Simulation summary

[HSE06] α-aluminum(III) oxide in R3̄c, germanium–vacancy defect pair (Ge_{Al}–V_{Al}), charge 0, spin 1, about C1 symmetry, nucleus: Al with 6 O at 1.82 to 2.00 Å, 1.93 Å from the atom with the most spin (remark: the ground state is unsure): quadrupole coupling eQVzz/h of ²⁷Al = 3.36 MHz, field-gradient asymmetry η = 0.58, net spin on the atom (in its Voronoi cell) = -0.006 electrons, net s spin on the atom (in its PAW sphere) = -0.003 electrons, net p spin on the atom (in its PAW sphere) = -0.004 electrons, net d spin on the atom (in its PAW sphere) = -0.001 electrons
[r²SCAN on HSE06 geometries] aluminium nitride, silicon-on-aluminum substitution (Si_{Al}), charge 0, spin 1/2, about Cs symmetry, nucleus: Al with 4 N at 1.88 to 1.90 Å, 3.15 Å from the atom with the most spin (remark: this charge is never the stable one): quadrupole coupling eQVzz/h of ²⁷Al = -2.06 MHz, net spin on the atom (in its Voronoi cell) = 0.020 electrons
[DD-PBE0 on HSE06 geometries] anatase (titanium(IV) oxide), aluminum–vacancy defect pair (Al_{Ti}–V_{O}), charge +2, spin 1/2, about C1 symmetry, nucleus: Al with 5 O at 1.77 to 1.86 Å, part of the defect, 5.69 Å from the atom with the most spin (remark: the defect's images may have set the spin's place): quadrupole coupling eQVzz/h of ²⁷Al = 7.29 MHz, net spin on the atom (in its Voronoi cell) = 0.000 electrons